DFT-r2SCAN predicts that CrB-type NiB (under biaxial strain of -2.4% in the (100) plane, other dimensions fixed) has a mean density of states in a window of roughly ±0.2 eV centred on EF of 0.255 states/eV per atom, an avg. Fermi velocity vF of 4.882 10⁵ m/s, a free-carrier plasma energy averaged over all directions of 5.013 eV, a ⟨ρλ⟩ (orientational average) of 11.41 10⁻¹⁶ Ω m², an E_strain of 20.08 meV/atom and an average of the two in-plane principal stresses (tension taken as positive) of -18.04 GPa.